First-principles data

According to PET-OMat-S (machine-learned potential), L12 NbRh₃ (-1% equibiaxial strain in (111)) has a frequency of the lowest Γ-point optical mode (negative values denote imaginary frequencies) of 145.1 cm^-1. According to HSEsol, AgAuSn₂ (No. 123) (cell parameters taken from AgInSn₂) has a frequency of the lowest Γ-point optical mode (negative values denote imaginary frequencies) of -27.02 cm^-1. At the GFN1-xTB (tight binding) level, Al₃P₂As (No. 44) shows a frequency of the lowest Γ-point optical mode (negative values denote imaginary frequencies) of 88.18 cm^-1. According to PET-OMat-S+D3(BJ) (machine-learned potential), B3AlSb4 (Pm) has a frequency of the lowest Γ-point optical mode (negative values denote imaginary frequencies) of 44.70 cm^-1. At the HSE06 level, NbCu3 (P4/nmm) shows a frequency of the lowest Γ-point optical mode (negative values denote imaginary frequencies) of 58.66 cm^-1. At the PBEsol level, Ir2SbAsSe2 (P21) (-2.25% uniaxial strain along [001]) shows a frequency of the lowest Γ-point optical mode (negative values denote imaginary frequencies) of 105.5 cm^-1, a mean electronic dielectric constant ε_∞ of 17.87 and a direction-averaged n(0) of 4.227. At the r2SCAN level, ordered Mg₀.₂₅Zn₀.₇₅Se₀.₇₅Te₀.₂₅ (No. 160) shows a frequency of the lowest Γ-point optical mode (negative values denote imaginary frequencies) of 35.33 cm^-1. According to PBEsol, Rb₂CuAuC₄ (No. 47) (at 1 GPa) has a frequency of the lowest Γ-point optical mode (negative values denote imaginary frequencies) of 26.34 cm^-1.